First-principles data

Compound, Space group, Theory, Remark, net magnetization [μ_B/atom]
ZnNbN, P3m1, r2SCAN meta-GGA, the magnetic order is undecided, 0.00
monoclinic V7Si4Se18, C2/m, r2SCAN+rVV10, the magnetic order is undecided, 0.31
triclinic W6Mg3ScSi8, P1, r2SCAN meta-GGA, -, 0.00
Ga7C, P-1, r2SCAN meta-GGA, -, 0.00
monoclinic Au2Ta2Ge, P21/m, r2SCAN meta-GGA, -, 0.00
monoclinic NiZnO2, C2/m, r2SCAN+U, -, 0.00
tetragonal CrBaO3, P4/mbm, r2SCAN meta-GGA, -, 0.00
tetragonal V4HO8P, P4/n, r2SCAN+U, -, 0.00